RPBE at r2SCAN's lattice run on cubic Y2O3 (Ia-3), Al on Y's site next to Si on Y's site, charge +1, C1 symmetry finished: mean distance from Si to 4 O neighbours (for the defect's Si) = 1.694 Å, mean distance from Al to 2 O neighbours (for the defect's Al) = 1.861 Å
r²SCAN run on alpha-quartz GeO₂, Si_Ge–Si_Ge pair, charge state 0, C1 symmetry finished: mean distance from Si to 4 O neighbours (for the other of the defect's two Si) = 1.626 Å, mean distance from Si to 4 O neighbours (for one of the defect's two Si) = 1.626 Å, net spin moment = 0 μB